DFT results

## Cu2MnI4 in I-42m
DFT (PBEsol) results
highest Gamma-point phonon wavenumber of the calculated cell: 198.2 cm⁻¹
largest local magnetic moment (spin contribution): 4.280 Bohr magnetons
orientationally averaged effective hole mass (harmonic average): 0.916 m₀

## NaScSe2 in R3m
DFT (PBEsol) results
highest Gamma-point phonon wavenumber of the calculated cell: 290.6 cm⁻¹

## ScAl2BN4 in Pm
DFT (PBEsol) results
highest Gamma-point phonon wavenumber of the calculated cell: 1006 cm⁻¹

## NiAgIn2 in P-3m1
PET-OMat-S (machine-learned potential) results
highest Gamma-point phonon wavenumber of the calculated cell: 196.0 cm⁻¹

## K2I3Br in C2/m
DFT (PBEsol) results
highest Gamma-point phonon wavenumber of the calculated cell: 175.2 cm⁻¹

## Sr2PdPtH8 in C2/m
r2SCAN meta-GGA results
highest Gamma-point phonon wavenumber of the calculated cell: 2145 cm⁻¹

## Fe3GaSi2 in P4/mmm
PET-OMat-S (machine-learned potential) results
highest Gamma-point phonon wavenumber of the calculated cell: 424.8 cm⁻¹

## InGaGe2O7 in Imma
MACE-MPA-0 (machine-learned potential) results
highest Gamma-point phonon wavenumber of the calculated cell: 797.6 cm⁻¹

## Ag2CdGeSe2S2 in C2
DFT (PBEsol) results
highest Gamma-point phonon wavenumber of the calculated cell: 353.2 cm⁻¹
energy relative to the composition-weighted average of Ag2CdGeS4 and Ag2CdGeSe4 in their I-42m forms: 0.859 meV/atom

## Cs2RuCl6 in Fm-3m
MACE-MPA-0 (machine-learned potential) results
highest Gamma-point phonon wavenumber of the calculated cell: 293.2 cm⁻¹

## Cd3S2Te in Cmc21
DFT (PBEsol) results
highest Gamma-point phonon wavenumber of the calculated cell: 282.0 cm⁻¹

## HfTeHBr in Cm
r²SCAN+D3(BJ) results
highest Gamma-point phonon wavenumber of the calculated cell: 1111 cm⁻¹

## KCaI3 in Cmcm
r2SCAN meta-GGA results
highest Gamma-point phonon wavenumber of the calculated cell: 189.9 cm⁻¹

## KSbO2 in C2/c
r2SCAN meta-GGA results
highest Gamma-point phonon wavenumber of the calculated cell: 612.8 cm⁻¹

## Y2ScAg3O6 in C2/m
DFT (PBEsol) results
highest Gamma-point phonon wavenumber of the calculated cell: 618.7 cm⁻¹

## Ni2SeO in Fmmm
PET-MAD-S 1.6 (machine-learned potential) results
highest Gamma-point phonon wavenumber of the calculated cell: 462.2 cm⁻¹

## Te2SeSO8 in Cm
MACE-MPA-0 (machine-learned potential) results
highest Gamma-point phonon wavenumber of the calculated cell: 843.7 cm⁻¹

## Sb2S3 in P-1
r²SCAN+D3(BJ) results
highest Gamma-point phonon wavenumber of the calculated cell: 352.4 cm⁻¹

## SnSi2Ge4C in Pm
DFT (PBEsol) results
highest Gamma-point phonon wavenumber of the calculated cell: 624.1 cm⁻¹
energy relative to the composition-weighted average of SnSi6C and SnGe6C in their Pm forms: 31.34 meV/atom

## MnCr2Se4 in P-1, -3% biaxial strain in the (001) plane
DFT (PBEsol) results
highest Gamma-point phonon wavenumber of the calculated cell: 294.0 cm⁻¹
largest local magnetic moment (spin contribution): 3.832 Bohr magnetons
E_strained − E_unstrained: 11.14 meV/atom
mean biaxial stress (tension positive): -3.240 GPa

## Ba3Sr3O2S4 in Cm
HSE06 hybrid DFT results
highest Gamma-point phonon wavenumber of the calculated cell: 329.4 cm⁻¹
energy relative to the composition-weighted average of Ba3OS2 and Sr3OS2 in their P-3m1 forms: 18.26 meV/atom

## vacancy-ordered double perovskite Rb2TiCl6
r²SCAN+D3(BJ) results
highest Gamma-point phonon wavenumber of the calculated cell: 333.3 cm⁻¹

## BaGaAlSe4 in P4/nbm
r2SCAN meta-GGA results
highest Gamma-point phonon wavenumber of the calculated cell: 396.9 cm⁻¹

## GdSiO in C2/m, +2% axial strain along [11-20] at fixed cross-section
r2SCAN meta-GGA results
highest Gamma-point phonon wavenumber of the calculated cell: 486.9 cm⁻¹
largest local magnetic moment (spin contribution): 6.910 Bohr magnetons
E_strained − E_unstrained: 4.462 meV/atom
stress along the uniaxial loading direction (positive for tension): 3.950 GPa